Computed values

DFT-PBEsol run on MgCs2Cl4 (No. 139), (100) surface plane, 7.6-Å-thick slab finished: ionization potential (IP) = 5.6 eV
HSEsol run on Ge2SeTe (R3m), sheet, 1 layer (remark: doubtful) finished: ionization potential (IP) = 4.3 eV
r2SCAN+SOC run on BiAlS2 (No. 166), (11-20) surface plane, 10.5-Å-thick slab finished: ionization potential (IP) = 5.3 eV
DFT-HSE06 run on Mg2SrP2 (No. 164), (11-20) surface plane, 10.7-Å-thick slab finished: ionization potential (IP) = 4.7 eV
DFT (LDA) run on ordered Sc0.4In0.6N (No. 160), (11-20) surface plane, 5.2-Å-thick slab finished: ionization potential (IP) = 4.7 eV
DFT-HSE06 run on ordered Mg0.4Zn0.6Te (No. 119), (100) surface plane, 4.4-Å-thick slab finished: ionization potential (IP) = 6.1 eV
PBEsol+D3(BJ) run on Zn3S2Se (No. 156), (11-20) surface plane, 3.9-Å-thick slab finished: ionization potential (IP) = 6.0 eV
DFT (LDA) run on ordered Ga0.4Al0.6N (No. 139), (001) surface plane, 10.3-Å-thick slab finished: ionization potential (IP) = 5.1 eV
DFT-PBEsol run on RuPS (P21/c), (001) surface, 10.8 Å film finished: ionization potential (IP) = 5.3 eV
DFT-r2SCAN run on FeSbSe (P21/c), (010) surface, 12.1 Å film finished: ionization potential (IP) = 4.8 eV
DFT-HSE06 run on Ca2AuO2Br (R-3m), (11-20) surface, 3.8 Å film finished: ionization potential (IP) = 5.2 eV
DFT-r2SCAN run on KICl2 (No. 15), (001) surface plane, 13.0-Å-thick slab finished: ionization potential (IP) = 6.7 eV